| crystal | method | remark | result |
|---|---|---|---|
| decomposition of surface-bound Al(C2H5)3 to surface-bound Al(C2H5)2 and C2H5 on aluminum-terminated Al3Ta(110) | harmonic transition-state theory on RPBE//rev-vdW-DF2 | it probably has a faster way to split; an earlier saddle may be higher | 200 °C forward rate constant, log10(k/s⁻¹) 13.0; 300 °C forward rate constant, log10(k/s⁻¹) 13.1; 400 °C forward rate constant, log10(k/s⁻¹) 13.1; log₁₀(k_−1/s⁻¹), reverse step, per site with θ = 1 for each reacting adsorbate, T = 300 °C 9.3; log10 of the fraction of gas-phase collisions with the surface that lead to reaction at 300 °C -6.0 |
| fragmentation Ta(CH3)Cl(a) → TaCl(a) + CH3(a) on (10-11)-oriented ε-TaN with nitrogen termination | harmonic transition-state theory on optB88-vdW//rev-vdW-DF2 | the same calculation in rev-vdW-DF2 missed its lab check on barriers | 200 °C forward rate constant, log10(k/s⁻¹) 7.1; 300 °C forward rate constant, log10(k/s⁻¹) 8.2; 400 °C forward rate constant, log10(k/s⁻¹) 8.9; log₁₀(k_−1/s⁻¹), reverse step, per site with θ = 1 for each reacting adsorbate, T = 300 °C 7.3 |